Co3Pd [P-6m2, no. 187] by DFT (LDA) → magnetic moment 1.3 μB/atom
cubic Ni4N, under biaxial strain of -0.5% in the (110) plane by DFT-PBE → magnetic moment 0.4 μB/atom
corundum-type V2O3, +2% [1-100] uniaxial strain by vdW-DF-cx → magnetic moment 0.0 μB/atom
beta-FeB, under biaxial strain of +1.2% in the (100) plane by DFT-PBE → magnetic moment 0.6 μB/atom [measured: unstrained FeB (FeB type, Pnma): saturation moment per atom 0.56 μB (bulk magnetic measurements)]
GaVCGe [P3m1, no. 156] by DFT-PBE → magnetic moment 0.1 μB/atom
K4CuCrS4 [I222, no. 23] by PW91 → magnetic moment 0.3 μB/atom
CrPb [P6_3/mmc, no. 194] by WC (remark: not the ground state) → magnetic moment 1.7 μB/atom
VMoSe3S [P3m1], on the lattice of WMoSe3S by DFT-PBEsol → magnetic moment 0.1 μB/atom
bcc Fe [Im-3m], at 2 GPa by RPBE → magnetic moment 2.2 μB/atom [measured: Fe (Im-3m) at ambient pressure: saturation moment per atom 2.217 μB]
LiMn2Te4 [Fd-3m, no. 227] by DFT-PBE → magnetic moment 1.0 μB/atom
H2PbFe2As2O10 [C2/m], -1% biaxial strain in the (100) plane by DFT-PBE → magnetic moment 0.5 μB/atom
Eu5Ga2B8 [P4/mbm, no. 127] by PBE+U → magnetic moment 2.4 μB/atom
YNiBi [F-43m, no. 216], with the lattice vectors of YPdBi by vdW-DF2 → magnetic moment 0.0 μB/atom
MnNiP [P-62m, no. 189] by DFT-r2SCAN → magnetic moment 1.1 μB/atom
RuNbO4 [Cmmm, no. 65], under biaxial strain of +0.8% in the (100) plane by DFT-PBEsol → magnetic moment 0.0 μB/atom
LiFe6P4 [P-6m2, no. 187] by DFT-PBE → magnetic moment 0.6 μB/atom